Sc4SnC2Te in P-6m2 | r2SCAN | bulk modulus B0: 102 GPa
MnRu2 in Cm | r2SCAN | Fermi-level DOS projected onto Mn 3d orbitals (per eV per Mn atom): 0.48 | Fermi-level DOS projected onto Ru 4d orbitals (per eV per Ru atom): 0.73
rhombohedral CaVO2 in R-3m | r2SCAN+U shifted to the HSE06 gap | n(E ⊥ c) at 589 nm: 2.18 | refractive index at 589 nm for light polarized along c: 2.27
rhombohedral CoPt4 in R-3m | r2SCAN | Fermi-level DOS projected onto Co 3d orbitals (per eV per Co atom): 1.21 | Fermi-level DOS projected onto Pt 5d orbitals (per eV per Pt atom): 1.04
monoclinic K2Mg2SeS2 in C2/m | r2SCAN+rVV10 | electron DOS effective mass: 0.33 m0 | conduction band effective density of states Nc at room temperature: 4.7e+18 cm⁻³ | gap to the next-higher conduction band: 1.68 eV | hole mass: 1.2 m0 | valence-band density-of-states effective mass: 3.8 m0 | VB effective density of states at room temperature: 1.8e+20 cm⁻³
cubic ScTe in Fm-3m | r2SCAN+rVV10 | interband ε2 at 3 eV: 4.5 | interband ε2 at 5 eV: 8.7
cubic NiRhZnAl in F-43m | r2SCAN | interband ε2 at 0.5 eV: 42 | interband ε2 at 0.75 eV: 24 | interband ε2 at 1 eV: 19 | interband ε2 at 1.25 eV: 17 | interband ε2 at 1.5 eV: 16 | interband ε2 at 2 eV: 15
orthorhombic LaPO4 in Cmcm | r2SCAN | EFG Vzz (La): 7.89 ×10²¹ V/m² | EFG asymmetry parameter η at the La site: 0.38 | abs(CQ) for La: 39.3 MHz | La NQR frequency ν_NQR (highest line): 8.30 MHz | EFG Vzz (P): 0.78 ×10²¹ V/m² | EFG asymmetry parameter η at the P site: 0.14
rhombohedral Sc2HfFe9 in R-3m | r2SCAN | maximum ρλ over the transport axes: 28.0 ×10⁻¹⁶ Ω m² | spin polarization P of the electric current: 36 %
tetragonal PbLaPaO2 in I4mm | r2SCAN | reflection dip wavelength λ_dip: 660 nm | reflectance at the dip: 37 %
trigonal As2Te in P-3m1 | r2SCAN+rVV10 | bulk modulus B0: 41 GPa
Cs2CePu2Se6 in C2/m | r2SCAN+rVV10 | distance to the convex hull: 19 meV/atom | cohesive energy of the solid: 4.52 eV atom⁻¹ | mass density: 5.74 g/cm^3 | SOC-corrected formation energy: -1.840 eV atom⁻¹
orthorhombic Zr2Fe2Al in Cmmm | r2SCAN | bulk modulus B0: 118 GPa
monoclinic Sr8PtSi2O14 in C2 | r2SCAN | effective mass of electrons along the crystallographic c axis: 1.4 m0 | electron effective mass along the b axis: 37 m0
triclinic Rb2PbGeCl6 in P1 | r2SCAN+rVV10 | shortest Ge–Cl bond length: 2.54 Å | shortest Pb–Cl bond length: 2.77 Å | shortest Rb–Cl bond length: 3.30 Å
NaCaPt2P2 in Pmc21 | r2SCAN | mean Bader charge on sodium atoms: 0.85 e | mean Bader charge on calcium atoms: 1.44 e | mean Bader charge on platinum atoms: -0.73 e | mean Bader charge on phosphorus atoms: -0.41 e